Calculated properties

α-quartz SiO2 [P3221], Al on Si's site next to As on Si's site, charge -1, spin 1/2, about C1 symmetry, nucleus: Si with 4 O at 1.61 to 1.62 Å, 3.12 Å from the atom with the most spin by r2SCAN on HSE06 geometries (remark: this charge is never the stable one; the isotropic part lacks core polarization) → ²⁹Si a<sub>iso</sub> 3.86 MHz, ²⁹Si dipolar hyperfine coupling T (A∥ = a<sub>iso</sub> + 2T) -1.61 MHz
Si, Hf in an interstitial position, charge 0, spin 1, about C3v symmetry, nucleus: Si with 4 Si at 2.31 to 2.36 Å, 4.83 Å from the atom with the most spin, mean of 3 alike by hybrid DFT (HSE06) (remark: the ground state is unsure; sensitive to the k-mesh; the isotropic part lacks core polarization) → ²⁹Si a<sub>iso</sub> -14.2 MHz, ²⁹Si dipolar hyperfine coupling T (A∥ = a<sub>iso</sub> + 2T) -0.42 MHz